Calculated properties

According to PBEsol on HSE06 geometries, a complex of a Cu interstitial and substitutional Al on the Hf site in monoclinic HfO₂ (P2₁/c) (charge +3, spin 1/2, about C1 symmetry, nucleus: O with 1 Al at 2.03 Å, 3 Hf at 2.22 to 2.70 Å and 1 Cu at 2.36 Å, 2.47 Å from the atom with the most spin) has a ¹⁷O Fermi contact term of -12.0 MHz, an anisotropic ¹⁷O hyperfine coupling constant b (A∥ = a + 2b) of -19.5 MHz, a quadrupolar coupling constant χ of oxygen-17 of -1.62 MHz and a local spin population from Voronoi analysis of 0.126 electrons.

At the r2SCAN on HSE06 geometries level, substitutional Os on the Al site in α-Al₂O₃ (R3̄c) (charge +1, spin 1, about C1 symmetry, nucleus: O with 3 Al at 1.88 to 2.07 Å and 1 Os at 2.00 Å, 2.0 Å from the atom with the most spin) (remark: not fully relaxed; in a test radical the isotropic part was over 25% off the all-electron value) shows a ¹⁷O Fermi contact term of -5.32 MHz and an anisotropic ¹⁷O hyperfine coupling constant b (A∥ = a + 2b) of -4.35 MHz.

According to HSE, Ge on Zr's site next to Y on Zr's site in monoclinic ZrO2 (P21/c) (charge 0, spin 1/2, about C1 symmetry, nucleus: O with 3 Zr at 2.12 to 2.18 Å and 1 O at 2.20 Å, with the most spin) (remark: a lower, rearranged state exists) has a ¹⁷O Fermi contact term of -64.4 MHz, an anisotropic ¹⁷O hyperfine coupling constant b (A∥ = a + 2b) of -85.3 MHz, a quadrupolar coupling constant χ of oxygen-17 of -7.98 MHz, a η_EFG of 0.17, a local spin population from Voronoi analysis of 0.527 electrons and a spin-up minus spin-down s occupation in the atom's PAW sphere of 0.011 electrons.